DFT results

AlMe3 adsorbed on fluorinated MgO(111), with 13.1 bridging F per nm² (coverage 1.09 per nm², intact) was studied in ωB97M-V//r2SCAN+rVV10 (remark: not checked against measurements), where its adsorption energy relative to ½ Al2Me6 equals 0.02 eV.

atomic C on the Ru/Si-terminated CsCl-type RuSi(110) surface (1.4 C atoms per nm², energetically preferred site) was studied in rev-vdW-DF2 (remark: this method missed its lab check on pure metals), where its formation energy of adsorbed carbon from CH4(g) with 2 H2(g) as byproduct (negative means exothermic) equals 2.27 eV.

Within HSE06-D3//r2SCAN+rVV10, AlCl3 on partially silylated alpha-cristobalite SiO2(101) with 2.4 OSiMe3 and 2.4 OH per nm² (molecular adsorbate, areal density 0.61 nm⁻²) (remark: not checked against measurements; distant slab atoms move, so it may depend on the cell's size; one of several forms of this termination) is found to have an E_ads (vs. ½ Al2Cl6) of -0.94 eV.

AlCl3 on mixed F/NH-terminated β-Si3N4(0001), 6.0 F and 6.0 NH per nm² (molecular adsorbate, areal density 0.67 nm⁻²) was studied in ωB97M-V//r2SCAN+rVV10 (remark: not checked against measurements), where its E_ads (vs. ½ Al2Cl6) equals -0.40 eV.